Computed values

monoclinic HfSn₂S₄Se₂ (C2/m), freestanding sheet, 1 monolayer by BEEF-vdW → E_form -0.67 eV/atom
monoclinic Ba₂OHI (C2/m) by LDA (remark: doubtful: it includes the strain energy of another functional's geometry) → E_form -2.06 eV/atom
Hf5Sn3B4N4 (Cm) by MS0 (remark: doubtful: it includes the strain energy of another functional's geometry) → E_form -0.65 eV/atom
Pd2SeS3 (P21) by r²SCAN+rVV10 (remark: doubtful: it includes the strain energy of another functional's geometry) → E_form -0.36 eV/atom
Li4IrO4 (I4/m) by r2SCAN (remark: not the ground state) → E_form -1.68 eV/atom
MgZrPdZn (F-43m) by TM (remark: doubtful: it includes the strain energy of another functional's geometry) → E_form -0.45 eV/atom
monoclinic RbAg₃Se₂ (C2/m) by PET-OMat-S (machine-learned potential) → E_form -0.43 eV/atom
orthorhombic HfNAt (Pmmn) by PET-MAD-S 1.6+D3(BJ) (machine-learned potential) → E_form -1.64 eV/atom
orthorhombic NbPtSi (Pnma) by PET-OMat-S (machine-learned potential) → E_form -0.83 eV/atom
RbCdIrCl6 (P312) by HSE06 → E_form -1.22 eV/atom
tetragonal NaAgGaAlO₄ (I-4) by LDA → E_form -2.20 eV/atom
trigonal In₆As₅P (P31m) by PET-OMat-S+D3(BJ) (machine-learned potential) → E_form -0.16 eV/atom
tetragonal ScZrTi₂P₂ (I4mm) by LDA (remark: doubtful: it includes the strain energy of another functional's geometry) → E_form -1.28 eV/atom
tetragonal ordered In₀.₈Ga₀.₂As₀.₈Sb₀.₂ (I-4m2) by PBEsol → E_form -0.16 eV/atom
TaNbSi (Fmmm) by vdW-DF2 (remark: doubtful: it includes the strain energy of another functional's geometry) → E_form -0.30 eV/atom
YTlSeTe (P-6m2) by r2SCAN → E_form -1.43 eV/atom
Sn3SiO8 (P3) by HSE06 → E_form -1.74 eV/atom
TiNb3C2As2 (P3m1) by r2SCAN → E_form -0.87 eV/atom
monoclinic Au₈Zn₂Sn (C2/m) by PBEsol → E_form -0.12 eV/atom
monoclinic SrYAuSe₃ (P2₁/m) by HSE06 → E_form -1.67 eV/atom
monoclinic ordered TaMoS₁.₅Se₂.₅ (Cm) by PET-MAD-S 1.6 (machine-learned potential) (remark: doubtful: it includes the strain energy of another functional's geometry) → E_form -0.94 eV/atom
monoclinic TaMo₃Se₈ (Pm), freestanding sheet, 1 monolayer by r²SCAN+rVV10 → E_form -0.71 eV/atom
rhombohedral ordered Ba₀.₅Sr₀.₅TlI₃ (R3) by vdW-DF-cx (remark: doubtful: it includes the strain energy of another functional's geometry) → E_form -1.54 eV/atom
orthorhombic La₂Cu₂O₅ (Pbam) by PBEsol → E_form -2.20 eV/atom
hexagonal TiPtGa (P6₃/mmc) by PET-MAD-S 1.6 (machine-learned potential) → E_form -0.90 eV/atom
monoclinic AgInTeSe (P2₁) by MS0 (remark: doubtful: it includes the strain energy of another functional's geometry) → E_form -0.31 eV/atom
rhombohedral MgScS₂ (R-3m) by PET-MAD-S 1.6 (machine-learned potential) → E_form -1.85 eV/atom
orthorhombic ordered Cu₂ZnSi₀.₅Ge₀.₅S₂Te₂ (Amm2) by r2SCAN → E_form -0.36 eV/atom
cubic Ca₂ScCuO₆ (Fm-3m) by r2SCAN → E_form -2.25 eV/atom
orthorhombic SrMgAu (Pnma) by PET-OMat-S (machine-learned potential) → E_form -0.63 eV/atom
orthorhombic CoCuInBi (Pmn2₁) by PET-OMat-S (machine-learned potential) → E_form 0.18 eV/atom
tetragonal CaZn₄Al₂ (I4/mmm) by MACE-MPA-0 (machine-learned potential) → E_form -0.15 eV/atom